DFT (PBE) gives the (100) surface of Cd2ZnTe3 (I-4m2) (9.1 Å film) a surface energy σ of 0.21 J/m2. r2SCAN+D4 gives the (11-20) surface plane of Hg3Zn2SeTe4 (#160) (4.4 Å thick) (remark: doubtful: it includes the strain energy of another functional's geometry) a surface energy σ of 0.20 J/m2. DFT (PBEsol) gives the (10-10) surface plane of rhombohedral Ni3C (3.9 Å thick) a surface energy σ of 2.63 J/m2. DFT (LDA) predicts that the (10-10) surface plane of GaSe (#194) (16.3 Å thick) (remark: doubtful: it includes the strain energy of another functional's geometry) has a surface energy σ of 0.48 J/m2. DFT (PBE) gives the (001) surface plane of S (#65) (12.9 Å thick) a surface energy σ of 0.07 J/m2. PW91 gives the (110) surface of LiNiCdIn (F-43m) (9.0 Å film) (remark: doubtful: it includes the strain energy of another functional's geometry) a surface energy σ of 0.98 J/m2. PET-OMat-S (machine-learned potential) gives the (100) surface of Ag2NiSn (P4/nmm) (4.2 Å film) a surface energy σ of 0.81 J/m2. rigid-ion Morse (force field) gives the (001) surface plane of rock-salt MnO (13.0 Å thick) (remark: not the ground state) a surface energy σ of 0.96 J/m2. PET-OMat-S (machine-learned potential) gives the (100) surface of Pb3CdTe4 (C2/m) (7.3 Å film) a surface energy σ of 0.34 J/m2. DFT (LDA) predicts that the (0001) surface of hexagonal La2O3 (P-3m1) (6.2 Å film) (remark: doubtful: it includes the strain energy of another functional's geometry) has a surface energy σ of 0.99 J/m2. DFT (PBE) gives the (100) surface plane of WMo (#65) (11.0 Å thick) (remark: doubtful: it includes the strain energy of another functional's geometry) a surface energy σ of 3.63 J/m2. DFT (r2SCAN) gives the (100) surface plane of Ta2Mo2CN (#119) (8.7 Å thick) a surface energy σ of 2.17 J/m2. PET-OMat-S (machine-learned potential) gives the (010) surface plane of Cs2Rb (#69) (11.3 Å thick) a surface energy σ of 0.03 J/m2. DFT (PBE) gives the (100) surface plane of Pb3STe2 (#139) (6.7 Å thick) (remark: doubtful: it includes the strain energy of another functional's geometry) a surface energy σ of 0.35 J/m2. PET-OMat-S+D3(BJ) (machine-learned potential) predicts that the (11-20) surface plane of Hf2P2S (#164) (3.8 Å thick) has a surface energy σ of 0.92 J/m2. WC predicts that the (001) surface plane of cubic ZrN (9.1 Å thick) (remark: doubtful: it includes the strain energy of another functional's geometry) has a surface energy σ of 1.67 J/m2. MACE-MPA-0 (machine-learned potential) predicts that the (010) surface plane of HfTiN (#65) (3.7 Å thick) has a surface energy σ of 2.23 J/m2. DFT (LDA) gives the (11-20) surface plane of Zn2SSe (#160) (4.0 Å thick) a surface energy σ of 0.58 J/m2. DFT (LDA) predicts that the (001) surface plane of GeO2 (#96) (9.1 Å thick) (remark: doubtful: it includes the strain energy of another functional's geometry) has a surface energy σ of 1.66 J/m2. DFT (PBEsol) gives the (110) surface plane of WNi4 (#87) (4.0 Å thick) a surface energy σ of 2.92 J/m2. DFT (PBEsol) gives the (001) surface plane of BiSb (#10) (12.8 Å thick) a surface energy σ of 0.30 J/m2. MACE-MPA-0 (machine-learned potential) predicts that the (11-20) surface plane of SnCdTe2 (#166) (8.7 Å thick) has a surface energy σ of 0.13 J/m2. DFT (LDA) gives the (11-20) surface plane of In2Ga3As5 (#160) (8.2 Å thick) (remark: doubtful: it includes the strain energy of another functional's geometry) a surface energy σ of 0.66 J/m2. PW91 predicts that the (11-20) surface plane of Pb3S2Se (#164) (4.2 Å thick) (remark: doubtful: it includes the strain energy of another functional's geometry) has a surface energy σ of 0.17 J/m2. DFT (PBE) predicts that the (0001) surface of Mg2Pt3O8 (R-3m) (4.8 Å film) (remark: doubtful: it includes the strain energy of another functional's geometry) has a surface energy σ of 0.78 J/m2. DFT (r2SCAN) gives the (001) surface plane of Zr2AlN3 (#139) (13.3 Å thick) (remark: doubtful: it includes the strain energy of another functional's geometry) a surface energy σ of 1.70 J/m2. DFT (PBE) gives the (10-10) surface plane of GaN (11.2 Å thick) a surface energy σ of 1.56 J/m2. PW91 predicts that the (111) surface plane of AuCu3-type YSn3 (10.7 Å thick) (remark: doubtful: it includes the strain energy of another functional's geometry) has a surface energy σ of 0.37 J/m2. DFT (r2SCAN) gives the (110) surface of Nb2Cr2CN (P4mm) (6.4 Å film) a surface energy σ of 2.04 J/m2. DFT (LDA) gives the (110) surface of NiCuAl (Imm2) (10.5 Å film) (remark: doubtful: it includes the strain energy of another functional's geometry) a surface energy σ of 1.77 J/m2. SCAN predicts that the (110) surface of cubic BAs (F-43m) (21.9 Å film) (remark: doubtful: it includes the strain energy of another functional's geometry) has a surface energy σ of 1.65 J/m2. MACE-MPA-0 (machine-learned potential) predicts that the (11-20) surface plane of Cd2SeTe (#160) (8.9 Å thick) has a surface energy σ of 0.18 J/m2.